Computed values

rutile TiO2 with 2 Al for Ti and 1 O vacancy in 12 formula units, one quasi-random cell, stress-free, space group P1 by r²SCAN+rVV10 (remark: not checked against measurements) → average Ti bond length 1.943 Å, length of the shortest bond to any titanium atom 1.759 Å, effective coordination number (ECoN) of Ti 5.7, largest Ti displacement magnitude u_max from ideal positions 0.31 Å, average Al bond length 1.851 Å, length of the shortest bond to any aluminum atom 1.795 Å
α-PbO2-type TiO2 with 2 In for Ti and 1 W for Ti in 8 formula units, lowest arrangement found, stress-free, space group P1 by r²SCAN+rVV10 (remark: not checked against measurements; the α-PbO2-type cell's phonons weren't tested) → average Ti bond length 1.927 Å, effective coordination number (ECoN) of Ti 5.2, average W bond length 1.895 Å, effective coordination number (ECoN) of W 5.5, average In bond length 2.153 Å, effective coordination number (ECoN) of In 5.8
8-formula-unit SrTiO3 perovskite supercell with 6 Y substituted for Sr and 6 Al for Ti, one quasi-random cell, stress-free, space group Pm by r²SCAN+rVV10 (remark: not checked against measurements) → average Ti bond length 1.940 Å, length of the shortest bond to any titanium atom 1.909 Å, effective coordination number (ECoN) of Ti 6, largest Ti displacement magnitude u_max from ideal positions 0.02 Å, largest O displacement magnitude u_max from ideal positions 0.58 Å
(Al, Sb) co-doped rutile TiO2 with 2 Al and 2 Sb on Ti sites in 8 formula units, lowest arrangement found, stress-free, space group Cmmm by r²SCAN+rVV10 (remark: not checked against measurements) → average Ti bond length 1.951 Å, length of the shortest bond to any titanium atom 1.903 Å, effective coordination number (ECoN) of Ti 5.9, largest Ti displacement magnitude u_max from ideal positions 0.07 Å, average Al bond length 1.918 Å, length of the shortest bond to any aluminum atom 1.902 Å
anatase TiO2, (001) film at -1% biaxial strain, space group I41/amd by r²SCAN+rVV10 (remark: not checked against measurements) → average Ti bond length 1.938 Å, length of the shortest bond to any titanium atom 1.916 Å, effective coordination number (ECoN) of Ti 5.9, largest Ti displacement magnitude u_max from ideal positions 0.00 Å, largest O displacement magnitude u_max from ideal positions 0.02 Å
anatase TiO2 with 2 Al for Ti and 2 interstitial Li in 8 formula units, lowest arrangement found, stress-free, space group P-4m2 by r²SCAN+rVV10 (remark: not checked against measurements) → average Ti bond length 1.948 Å, length of the shortest bond to any titanium atom 1.926 Å, effective coordination number (ECoN) of Ti 6, largest Ti displacement magnitude u_max from ideal positions 0.02 Å, average Al bond length 1.905 Å, length of the shortest bond to any aluminum atom 1.887 Å
anatase TiO2 co-doped with 1 Pb substituting for Ti and 2 interstitial H per 8 formula units, most stable arrangement identified, P2 cell fully relaxed at 0 GPa by r²SCAN+rVV10 (remark: not checked against measurements) → average Ti bond length 1.931 Å, effective coordination number (ECoN) of Ti 5.6, average Pb bond length 2.491 Å, effective coordination number (ECoN) of Pb 5.9, average H bond length 0.975 Å, effective coordination number (ECoN) of H 1
TiO2:Zr (rutile, 1 Zr_Ti in 8 f.u.), P1 phase, epitaxially strained in the (101) plane to match MoO2 by r²SCAN+rVV10 (remark: not checked against measurements; for one orientation of the dopants) → average Ti bond length 1.953 Å, length of the shortest bond to any titanium atom 1.842 Å, effective coordination number (ECoN) of Ti 5.4, largest Ti displacement magnitude u_max from ideal positions 0.23 Å, average Zr bond length 2.094 Å, length of the shortest bond to any zirconium atom 2.057 Å
anatase-phase TiO2 with tantalum substituting for 4 of the titanium atoms and 1 titanium vacancy in 16 formula units, lowest-energy arrangement identified, zero stress, space group P-4m2 by r²SCAN+rVV10 (remark: not checked against measurements) → average Ti bond length 1.954 Å, effective coordination number (ECoN) of Ti 5.9, average Ta bond length 1.946 Å, effective coordination number (ECoN) of Ta 5.5
(Al, Ta) co-doped rutile TiO2 with 1 Al and 1 Ta on Ti sites in 8 formula units, film orientation: (101), in-plane lattice: clamped to RuO2, space group: P1, configuration: lowest in energy found by r²SCAN+rVV10 (remark: not checked against measurements; for one orientation of the dopants) → average Ti bond length 1.944 Å, length of the shortest bond to any titanium atom 1.846 Å, effective coordination number (ECoN) of Ti 5.9, largest Ti displacement magnitude u_max from ideal positions 0.15 Å, average Al bond length 1.910 Å, length of the shortest bond to any aluminum atom 1.883 Å
TiO2:Sn (rutile, 1 Sn_Ti in 8 f.u.), (110) film, -2% epitaxial strain, C2/m structure by r²SCAN+rVV10 (remark: not checked against measurements) → average Ti bond length 1.932 Å, length of the shortest bond to any titanium atom 1.850 Å, effective coordination number (ECoN) of Ti 5.8, largest Ti displacement magnitude u_max from ideal positions 0.15 Å, average Sn bond length 2.021 Å, length of the shortest bond to any tin atom 1.988 Å
TiO2:Sn (rutile, 6 Sn_Ti in 8 f.u.), one SQS realization, zero-stress geometry, s.g. Cm by r²SCAN+rVV10 (remark: not checked against measurements) → average Ti bond length 1.975 Å, length of the shortest bond to any titanium atom 1.920 Å, effective coordination number (ECoN) of Ti 5.9, largest Ti displacement magnitude u_max from ideal positions 0.06 Å, average Sn bond length 2.055 Å, length of the shortest bond to any tin atom 2.026 Å
rutile TiO2, (100) film strained 50% of the way to the lattice of IrO2, space group Pnn2 by r²SCAN+rVV10 (remark: not checked against measurements; functionals give different space groups) → average Ti bond length 1.955 Å, length of the shortest bond to any titanium atom 1.893 Å, effective coordination number (ECoN) of Ti 5.7, largest Ti displacement magnitude u_max from ideal positions 0.11 Å, largest O displacement magnitude u_max from ideal positions 0.01 Å
α-PbO2-type TiO2 supercell (12 formula units) containing 1 Ca on the Ti sublattice and 1 oxygen vacancy, most stable arrangement identified, P1 cell fully relaxed at 0 GPa by r²SCAN+rVV10 (remark: not checked against measurements; the α-PbO2-type cell is partly reconstructed; the α-PbO2-type cell's phonons weren't tested) → average Ti bond length 1.922 Å, effective coordination number (ECoN) of Ti 5.2, average Ca bond length 2.296 Å, effective coordination number (ECoN) of Ca 5.9
rutile TiO2 with 1 Er for Ti and 1 F for O in 8 formula units, lowest arrangement found, stress-free, space group Cm by r²SCAN+rVV10 (remark: not checked against measurements) → average Ti bond length 1.938 Å, length of the shortest bond to any titanium atom 1.783 Å, effective coordination number (ECoN) of Ti 5.5, largest Ti displacement magnitude u_max from ideal positions 0.21 Å, average Er bond length 2.178 Å, length of the shortest bond to any erbium atom 2.137 Å
brookite TiO2 with 1 Al for Ti and 1 V for Ti in 16 formula units, most stable arrangement identified, P1 cell fully relaxed at 0 GPa by r²SCAN+rVV10 (remark: not checked against measurements; the brookite cell's phonons weren't tested) → average Ti bond length 1.937 Å, effective coordination number (ECoN) of Ti 5.7, average V bond length 1.817 Å, effective coordination number (ECoN) of V 4.8, average Al bond length 1.901 Å, effective coordination number (ECoN) of Al 6
rutile TiO2 with 1 Er_Ti and 1 H_i per 8-f.u. cell, most stable arrangement identified, P1 cell fully relaxed at 0 GPa by r²SCAN+rVV10 (remark: not checked against measurements) → average Ti bond length 1.938 Å, length of the shortest bond to any titanium atom 1.843 Å, effective coordination number (ECoN) of Ti 5.4, largest Ti displacement magnitude u_max from ideal positions 0.25 Å, average Er bond length 2.185 Å, length of the shortest bond to any erbium atom 2.154 Å
180° polarization domain wall with (100) as its wall plane in ferroelectric tetragonal PbTiO3, with a and b clamped to SrTiO3 by r²SCAN+rVV10 → mean Ti bond length in the bulk-like region of a domain 2.008 Å, mean Pb bond length in the bulk-like region of a domain 2.656 Å, average bond length of Ti at the domain wall 2.003 Å, average bond length of Pb at the domain wall 2.819 Å, mean bond length about Pb atoms at the energy maximum along the wall-migration path 2.826 Å, mean bond length about Ti atoms at the energy maximum along the wall-migration path 1.993 Å
rutile TiO2, (111) film strained 25% of the way to the lattice of SnO2, space group C2 by r²SCAN+rVV10 (remark: not checked against measurements; its symmetry isn't settled) → average Ti bond length 1.959 Å, length of the shortest bond to any titanium atom 1.902 Å, effective coordination number (ECoN) of Ti 5.9, largest Ti displacement magnitude u_max from ideal positions 0.08 Å, largest O displacement magnitude u_max from ideal positions 0.01 Å
anatase cell of 8 TiO2 units with 2 In and 2 Ta occupying Ti positions, lowest-energy arrangement identified, zero stress, space group P-1 by r²SCAN+rVV10 (remark: not checked against measurements) → average Ti bond length 1.957 Å, length of the shortest bond to any titanium atom 1.843 Å, effective coordination number (ECoN) of Ti 5.8, largest Ti displacement magnitude u_max from ideal positions 0.17 Å, average In bond length 2.118 Å, length of the shortest bond to any indium atom 2.078 Å
rutile TiO2 with 2 Ti replaced by La and 2 O by Cl in a supercell of 8 formula units, most stable arrangement identified, P1 cell fully relaxed at 0 GPa by r²SCAN+rVV10 (remark: not checked against measurements; the rutile cell is probably only metastable; the rutile cell is partly reconstructed) → average Ti bond length 1.896 Å, length of the shortest bond to any titanium atom 1.797 Å, effective coordination number (ECoN) of Ti 4.6, largest Ti displacement magnitude u_max from ideal positions 0.71 Å, average La bond length 2.407 Å, length of the shortest bond to any lanthanum atom 2.361 Å
anatase cell of 8 TiO2 units with 1 Mg and 1 W occupying Ti positions, lowest-energy arrangement identified, zero stress, space group P-42m by r²SCAN+rVV10 (remark: not checked against measurements) → average Ti bond length 1.945 Å, length of the shortest bond to any titanium atom 1.865 Å, effective coordination number (ECoN) of Ti 5.9, largest Ti displacement magnitude u_max from ideal positions 0.08 Å, average Mg bond length 2.034 Å, length of the shortest bond to any magnesium atom 2.015 Å
periodic (100) heterostructure of rutile-structured TiO2 and SiO2, 1 and 1 cation planes in turn, stress-free, space group Cmmm by r²SCAN+rVV10 (remark: not checked against measurements) → average Ti bond length 1.933 Å, length of the shortest bond to any titanium atom 1.911 Å, effective coordination number (ECoN) of Ti 5.9, largest Ti displacement magnitude u_max from ideal positions 0.00 Å, average Si bond length 1.802 Å, length of the shortest bond to any silicon atom 1.795 Å
rutile TiO2 with 2 Al_Ti and 2 H_i per 8-f.u. cell, most stable arrangement identified, P1 cell fully relaxed at 0 GPa by r²SCAN+rVV10 (remark: not checked against measurements) → average Ti bond length 1.936 Å, length of the shortest bond to any titanium atom 1.816 Å, effective coordination number (ECoN) of Ti 5.5, largest Ti displacement magnitude u_max from ideal positions 0.26 Å, average Al bond length 1.914 Å, length of the shortest bond to any aluminum atom 1.884 Å